Simulation summary

Q: What does r2SCAN meta-GGA give for orthorhombic MgB2C2 (Cmce, orthorhombic)?
A: The static k value is 12.8.